{"formula": "Zr(C₂H₅)I₃* + H* → ZrI₃* + C₂H₆* on Al-terminated D0₂₃-ZrAl₃(110)", "xc": "rev-vdW-DF2", "Zr-C bond length in the transition state (breaking bond) [Å]": 2.45, "dTS(C-H), forming bond [Å]": 1.51, "rigid-slab imaginary frequency at the first-order saddle point, given as a positive number [cm⁻¹]": 900, "total net Bader charge of the adsorbed species in the TS geometry [e]": -1.24, "ZPE correction to Ea,fwd [eV]": 0.00}